According to r2SCAN+rVV10//rev-vdW-DF2, acac adlayer on mixed Al/Rh-terminated RhAl(110) (1.01 nm² cell, acac: acetylacetonate) (remark: not checked against measurements; the surface itself rearranges) has an integral formation energy per adsorbate at 4.9 nm⁻² coverage, vs. CH4(g), H2O(g) and H2(g) of 5.40 eV.
According to r2SCAN-D4/SMD//B3LYP-D4, the breaking of the Y-O bond in a cluster model of Y2O3, Y(OH)F(H2O)-OY(OH)2(H2O), on reaction with F⁻ in the aqueous phase (3 further explicit waters, etchant at 1 mol/L, a path on which the metal first binds the new group) (remark: this method missed its lab check; the change with temperature is unreliable; the metal has fewer neighbors than in many solids, so may react far more easily than its film; the metal may hold too few waters; ωB97M-V's barriers on metals are below measured ones; forms with a further bridge, which can be much lower, were left out) has a log10 of the per-bond transition state theory rate in s⁻¹ at 80 °C in 1 M etchant of 7.2.
At the LAK on r2SCAN geometries level, an O atom (bonded to 2 In and 1 Zn at 1.95 to 2.16 Å) in amorphous indium gallium zinc oxide with an atomic ratio of In:Ga:Zn = 2:1:1 (defect-free, quenched sample 3) (remark: such values missed their lab check; a learned potential made the glass) shows an oxygen-17 quadrupolar coupling C_Q of 1.99 MHz.
According to r2SCAN-D4//ωB97X-D3(BJ), the gas-phase dissociative electron attachment e⁻ + AlMe2(nBu) → AlMe(nBu) + CH3⁻ (remark: not checked against measurements) has a thermochemical threshold at 0 K of 3.39 eV.
At the r2SCAN+rVV10//rev-vdW-DF2 level, Nb4F20(s) (molecular crystal, space group C2/m, 1 formula unit per primitive cell) (remark: the same calculation in rev-vdW-DF2 missed its lab check on differences between like compounds; melting and decomposition are ignored) shows a log10 of the -25 °C saturation vapor pressure in Pa of -7.7, a log10 of the 25 °C saturation vapor pressure in Pa of -4.0, a log10 of the 75 °C saturation vapor pressure in Pa of -1.3 and a T_subl at p_sat = 1 Torr of 444 K.
At the r2SCAN + Boltzmann transport with a constant relaxation time level, MgAlSi (magnesium aluminum silicide) (Pnma, No. 62) (r2SCAN structure, axes b < a < c) (remark: this method missed its lab check on Hall coefficients for a constant mean free path; a component's sign depends on the scattering that is assumed; so anisotropic that a polycrystal's value can lie far from the mean) shows an ordinary low-field Hall coefficient R_H for B ∥ a at 295 K (negative for electrons) of -0.022 ×10⁻¹⁰ m³/C, a low-field Hall coefficient R_0 for H ∥ b at T = 295 K of -0.099 ×10⁻¹⁰ m³/C, a low-field ordinary R_H (295 K, H ∥ c) of 0.198 ×10⁻¹⁰ m³/C and an orientation-averaged normal Hall coefficient at 295 K (low field, negative for n-type conduction) of 0.026 ×10⁻¹⁰ m³/C.
According to TASK on r2SCAN geometries, the IDB* configuration of the (10-10) inversion domain boundary in CdS (cadmium sulfide) (P6_3mc, No. 186) (under 3% tensile strain along the plane's normal, counting the work against that constant stress, repeated every 30 Å) (remark: not checked against measurements; a shift away from the gap comes only from the repetition) has a calculated band-gap shrinkage of -0.009 eV, a ΔE_v relative to the perfect crystal of 0.008 eV and a ΔE_c relative to the perfect crystal (positive = higher in energy) of 0.018 eV.
According to harmonic transition-state theory on RPBE//rev-vdW-DF2, the reaction WBr5* + SiI3* → WBr4* + SiBrI3* on Si-terminated tetragonal WSi2(112) (remark: the surface itself rearranges; an adsorbate has partly split; only an estimate, as no saddle converged) has a 300 °C reverse rate constant per site at unit coverages, log10(k/s⁻¹) of -0.5.
At the rev-vdW-DF2 level, Se adatom on free-standing monolayer GaSe (remark: the same atoms are lower as another defect; not checked against measurements) shows a formation energy for q = 0 with μ_Se = E(bulk Se) of 1.51 eV, an E_f (q = 0, Ga-rich) of 2.57 eV and an E_f (q = 0, Se-rich) of 1.51 eV.
According to ωB97M-V/C-PCM//B3LYP-D4 with no outer waters and a literature proton hydration energy, the aqueous half-reaction [RuF2(OH)2(H2O)2] + e⁻ ⇌ [RuF2(OH)2(H2O)2]⁻ (remark: the same calculation in ωB97M-V/SMD missed its lab check) has a standard reduction potential vs. SHE of 0.28 V.
According to r2SCAN, Ta at the Σ5 (310)[001] symmetric tilt grain boundary in fcc Rh (1.09 solute atoms per nm²) (remark: this method missed its lab check) has a strongest-binding-site segregation energy, relative to the most stable site in bulk Rh (negative if bound) of -0.23 eV.
At the ωB97X-D3(BJ) level, gaseous CF2BrCF2Br (name: 1,2-dibromotetrafluoroethane) shows a zero point energy (ZPE) of 0.673 eV, a lowest harmonic vibrational wavenumber of 62 1/cm and a highest harmonic frequency of 1292 1/cm.
According to r2SCAN-D4//PBE0-D3(BJ), the gas-phase reaction [Mg(SMe)2]2 → 2 Mg(SMe)2 (remark: not checked against measurements) has a dissociation enthalpy at 298 K of 218.4 kJ/mol.
At the transition-state theory on r2SCAN+rVV10 level, the reaction [C6H5N]H* + Ti(NMe2)4 → [C6H5N]Ti(NMe2)3* + HNMe2 (Ti(NMe2)4 = tetrakis(dimethylamido)titanium) at a full inhibitor layer of aniline (bound by aniline → C6H6N* + ½ H2; 1.9 per nm²) on bare ruthenium(0001) (1.57 nm² cell, gas at 10 Pa) (remark: not checked against measurements; with estimated vibrations) shows a log10 of the net turnover frequency in s⁻¹ at 150 °C, neglecting competing reactions of -1.7, a log10 of the net turnover frequency in s⁻¹ at 250 °C, neglecting competing reactions of -2.7 and a log10 of the net turnover frequency in s⁻¹ at 350 °C, neglecting competing reactions of -3.3.
According to ωB97M-V/SMD//B3LYP-D4 with 12 explicit outer waters, [Bi(NH3)2(H2O)6]³⁺(aq) (dodecahedral, singlet) has a net IAO charge on the outer-sphere waters of 0.67 e.
According to PBE0-D3(BJ)//ωB97X-D3(BJ), the gas-phase dissociative electron attachment e⁻ + Mo(EtCp)(CO)2 → Mo(CO)2⁻ + EtCp (remark: not checked against measurements) has a thermochemical threshold at 0 K of 3.04 eV.
According to rev-vdW-DF2//r2SCAN+rVV10, the reaction C5H13O2Si* + H2O → C5H14O3Si + H* at a full inhibitor layer of trimethoxy(propyl)silane (bound by Si(nPr)(OMe)3 + H* → SiC5H13O2* + CH4O; 2.5 per nm²) on non-crystalline HfO2 with 6.7 surface OH groups per square nanometer (1.19 nm² cell) (remark: r2SCAN+rVV10 missed its lab check on layers' densities and losses; a higher saddle may lie on the way; one patch of a glass that a learned potential made) has an activation barrier from the adsorbed state of 1.40 eV and a transition-state energy relative to the separated reactants of 0.84 eV.
According to RPBE ΔSCF on r2SCAN+rVV10 geometries, a surface Cu atom (bonded to 9 Cu, and to Si of the adsorbate; level with the adsorbate-free surface's top heavy atom; one of 2 alike) beside intact adsorbed SiH3 on clean (111) surface of copper (coverage 1.14 per nm²) (remark: its lab check passed, but had no case like this) has a Cu 2p3/2 BE (vs. E_F, one-point calibration to experiment) of 932.84 eV and a Cu 2p3/2 chemical shift referenced to the substrate's own Cu 2p3/2 line of 0.03 eV.
According to harmonic transition-state theory on rev-vdW-DF2, the surface step NH3* + Cl* → NH2* + HCl* on the Co/Si-terminated (110) face of CoSi2 (remark: this method missed its lab check on barriers) has a log10(k_f/s⁻¹) at 200 °C, per site at unit coverages of 0.8, a log10(k_f/s⁻¹) at 300 °C, per site at unit coverages of 2.8, a log10(k_f/s⁻¹) at 400 °C, per site at unit coverages of 4.3 and a 300 °C reverse rate constant per site at unit coverages, log10(k/s⁻¹) of 8.5.
According to LC-ωPBE-D3(BJ)/SMD//B3LYP-D4, Ta–O bond cleavage in TaO(OH)2-OTaO(OH)2 (a cluster model of Ta2O5) by HF2⁻ in aqueous solution (3 further explicit waters, etchant at 1 mol/L, a path on which the metal first binds the new group) (remark: this method missed its lab check; rough, as its top isn't a saddle; the metal has fewer neighbors than in many solids, so may react far more easily than its film; the metal may hold too few waters; ωB97M-V's barriers on metals are below measured ones; forms with a further bridge, which can be much lower, were left out) has an activation free energy at 25 °C (largest rise from the reactants or any earlier minimum) of 86.2 kJ/mol and a log10 of the per-bond transition state theory rate in s⁻¹ at 25 °C in 1 M etchant of -2.3.
At the LAK on r2SCAN geometries level, an In atom (bonded to 5 O; 2.87 Å from the defect) at interstitial H (charge -1; as H on metal; nearest metals Ga at 1.8 Å, In at 1.8 Å, In at 2.9 Å, Ga at 3.0 Å and Ga at 3.3 Å) in a-InGaO (In:Ga = 2:1) (remark: such values missed their lab check, which had only other elements; a learned potential made the glass; usually not the lowest form at this charge) shows a nuclear quadrupole interaction constant C_Q(¹¹⁵In) of 269 MHz.
According to LDA, polar orthorhombic (Pca21) HfO2 with In on 6.25% of the cation sites and Ta on 6.25% of the cation sites (stress-free, one quasi-random Hf28In2Ta2O64 cell, single domain, axis 1 the long one and 3 along the polarization as counted from fluorite) (remark: not checked against measurements) has a piezoelectric tensor component e33 of -1.48 C/m², a piezoelectric tensor component e31 of -1.48 C/m², a piezoelectric tensor component e32 of -1.34 C/m², a piezoelectric tensor component e15 of -0.18 C/m² and a piezoelectric tensor component e24 of 0.70 C/m².
According to r2SCAN+rVV10, zinc blende GaN with Sc on 66.7% of the cation sites (stress-free, one quasi-random Sc32Ga16N48 cell) (remark: not checked against measurements) has a total energy relative to the wurtzite structure of 179.5 meV per formula unit.
According to LC-ωPBE-D3(BJ)/SMD//B3LYP-D4, the aqueous cleavage of the Si-Si bond of SiH(SiH3)2-SiH3 (a cluster model of silicon) by HF2⁻ with NH4⁺ (3 further explicit waters, etchant at 1 mol/L, its parts already together, associative path) (remark: this method missed its lab check; the change with temperature is unreliable) has a log10 of the Eyring rate constant per bond (s⁻¹) at 80 °C and 1 M preassociated etchant of -8.5.
At the r2SCAN level, fluorine substituting for oxygen in amorphous indium zinc oxide with In:Zn = 1:3 (Fermi level at the conduction band minimum, against ½F2 and ½O2) (remark: a learned potential made the glass; not checked against measurements; the sites that gave a value needn't be typical; some sites trap no further electrons; some of its traps are shallow in r2SCAN, and may ionise in a larger cell) shows a root-mean-square deviation of the formation energy from its site average, charge -1 of 0.80 eV.
According to CCSD(T)//ωB97X-D3(BJ), gaseous InMe(NH2)2 (name: diamido(methyl)indium) (remark: not checked against measurements; a structure keeps a stray imaginary mode) has an AIE of 8.23 eV.
At the TASK on r2SCAN geometries level, InP (F-43m) with C replacing 3.12% of the In atoms (6.1×10²⁰ cm⁻³) (periodic array of neutral dopants, at the undoped r2SCAN+rVV10 lattice, site symmetry 3m, no spin-orbit coupling) (remark: not checked against measurements; another form is close in energy, and other methods may prefer it) shows a doping-induced shift of the lowest sublevel of the split conduction band edge (majority spin) of -0.471 eV, a spectral weight of the lowest level arising from conduction-band-edge splitting in the majority-spin channel of 50 %, a doping-induced shift of the second-lowest majority-spin CBM sublevel of 0.316 eV and a spectral weight of the second-lowest level into which the conduction band edge splits (majority spin) of 39 %.
According to ωB97M-V//PBE0-D3(BJ), gaseous Hf(NMe2)3 has a spin multiplicity of the lowest-energy spin state of 2.
At the RPBE on rescaled r2SCAN geometries level, an isolated 0.44 nm thick (110) slab of Ag (Fm-3m, No. 225) (3 atomic layers, 300 K, current along [001]) (remark: not checked against measurements) shows a ballistic conductance per width G/W at -0.2 eV relative to the Fermi level of 4.83 G₀/nm, a ballistic conductance per width G/W at -0.1 eV relative to the Fermi level of 4.94 G₀/nm, a ballistic conductance per width G/W at +0.1 eV relative to the Fermi level of 5.07 G₀/nm and a ballistic conductance per width G/W at +0.2 eV relative to the Fermi level of 5.13 G₀/nm.
According to PBE0-D3(BJ)/SMD//B3LYP-D4 with no outer waters and a literature proton hydration energy, the aqueous-phase conversion of [Fe(C3H2O4)(H2O)4]⁺ to [Fe(C3H2O4)(OH)(H2O)3] with release of H⁺ (ligand, in any protonation state: malonate) (remark: the same calculation in ωB97M-V/SMD missed its lab check; the method's mean absolute error on like measurements is 4.1 log units) has an acidity constant pK_a at 25 °C of 2.5.
At the RPBE + defect scattering theory level, Si vacancy in Mo5Si3 (I4/mcm) (the 8h Si site) (remark: not checked against measurements) shows an average residual resistivity per at.% over crystal directions, dilute limit of 22.8 μΩ cm per at.%.
At the HSE06 ΔSCF on r2SCAN+rVV10 geometries level, a C atom (in C4H8O; bonded to 3 H and C) of reacted butanal (turned into C4H10NO (with NH2 from the slab, on Si)) on β-Si3N4(0001) with 6.0 NH2 and 6.0 NH per nm² (coverage 0.67 per nm²) (remark: not checked against measurements; other products may be lower) shows a core-level C 1s binding-energy shift (relative to C bonded to 3 H and C in gaseous butanal) of -1.20 eV.